When a Ga atom (bonded to 4 O; 3.79 Å from the defect) at an O vacancy holding one H (charge -1; as H on metal; the missing O was bonded to 2 In, 1 Ga and 1 Zn; nearest metals In at 1.9 Å, Ga at 1.9 Å, Zn at 2.0 Å, In at 2.7 Å and Ga at 3.6 Å) in non-crystalline InGaZnO4 formed by cooling at 270 kelvin per picosecond is calculated with r²SCAN (remark: not checked against measurements; a learned potential made the glass; it may ionize in a larger cell; metals trap two of the electrons, and in HSE06 such forms are almost never as stable as charge +1; without the cell's charged background, about 0.2 eV higher per unit of positive charge; with the core hole its sign may differ), the initial-state Ga 1s core-level binding energy shift relative to the Ga average in the defect-free film is 0.08 eV and the Ga 1s binding energy shift in the initial-state approximation, relative to the same atom without the defect is 0.12 eV.